Simulation summary

[LDA] ordered Sn₀.₂₅Si₀.₇₅ in P3m1, (112̄0) face, H-terminated 4.1 Å slab: electron affinity = 3.01 eV
[PBE+D3(BJ)] Hf1 S1 Te1 in P3m1, two-dimensional structure, 2-layer: mean distance to the nearest neighbour = 2.653 Å, height between the outermost atoms = 9.499 Å, mean spacing of the layers = 6.266 Å
[LDA] niobium selenide (NbSe₂) in P6₃/mmc, two-dimensional structure, 4-layer: density of states within about 0.2 eV of the Fermi level = 0.908 states/eV per atom
[PW91] F2 La1 N2 V1 in Imma: volume = 16.7 Å³ per atom
[PBEsol] rutile TiO₂, (110) face, film 6.5 angstroms in thickness: mean distance to the nearest neighbour = 1.848 Å, distance between the film's outermost nuclei = 5.975 Å, shortest distance between two atoms = 1.772 Å
[PET-OMat-S (machine-learned potential)] Se1 Te2 in C2 (remark: doubtful: it relaxed to a cell whose proportions differ from the given one's by over 8%): volume = 32.2 Å³ per atom
[PBE] Pb2ZrTiO6 in I4mm: lattice constant a = 5.623 Å, lattice constant c = 9.206 Å
[BLYP] antifluorite K₂PtCl₆ in Fm3̄m (remark: doubtful: it includes the strain energy of another functional's geometry): formation energy = -1.34 eV per atom [experimental value: formation enthalpy -1229.3 kJ/mol, or -1.4156 eV/atom (298 K)]
[PBEsol] Mo1 S1 Te1, Bi_Te in a sheet, 1-in-12 replacement: substitution energy = 1.36 eV
[LDA] Pb2SnSe2Te in I4/mmm: lowest optical phonon at the zone centre (negative if imaginary) = 24.36 cm⁻¹
[PET-OMat-S (machine-learned potential)] ordered ZnSe₀.₅S₀.₅ in Pmn2₁: formation energy = -0.75 eV per atom
[PBE] ordered CuGa₀.₅Al₀.₅S₂ in I4̄, neutral Cu_Ga, 32 atoms per supercell: mean outward shift of the defect site's first shell of neighbours = -0.025 Å, largest shift of a host atom = 0.091 Å
[r2SCAN] Hg1 I1 Na2 S1 in P4/mmm: formation energy = -0.98 eV per atom
[AM05] Li2HfWO6 in R3, Pd substituting for Li (3-fold site), 1 in 8: net spin moment of the cell = 1 μB, largest spin moment on one atom = 0.748 μB
[PET-OMat-S (machine-learned potential)] indium gallium aluminum nitride (In₂Ga₃AlN₆) in Pm, neutral In_Ga (site 1 of 3), pure-element reservoirs, 24-atom supercell: formation energy = 1.29 eV
[rev-vdW-DF2] WMo3Se6Te2 in P3m1, neutral W-on-Se antisite (site 2 of 6), 36-atom cell: mean outward shift of the defect site's first shell of neighbours = -0.164 Å, largest shift of a host atom = 0.177 Å
[PBEsol] magnesium tin bromide (MgSn₂Br₆) in P3̄1m: bulk modulus = 33 GPa
[LDA] θ-CuGa₂ in P4/mmm, Fe_Cu, 1-in-8 replacement: substitution energy = -0.33 eV
[PBEsol] intermetallic ScHf₅ in P6̄2m, (101̄0) face, film 19.1 angstroms in thickness: density of states within about 0.2 eV of the Fermi level = 0.790 states/eV per atom
[PBE] geikielite (MgTiO₃), (112̄0) face, film 7.6 angstroms in thickness: ionization potential = 6.81 eV
[PET-MAD-S 1.6 (machine-learned potential)] tungsten molybdenum silicide (W₂MoSi₆) in C2/m, (100) face, film 7.9 angstroms in thickness: surface energy = 2.15 J/m²
[PBE] Al2 Cs2 O3 S1 in R3̄m: mean electron effective mass = 0.34 electron masses
[r2SCAN] SnSi5 in I-4m2, Sb substituting for Sn, 1 in 5 (remark: doubtful: it includes the strain energy of another functional's geometry): substitution energy = 0.53 eV
[PBE] tin hafnium germanide (SnHfGe₂) in R3m: lattice constant a = 4.345 Å, lattice constant c = 21.65 Å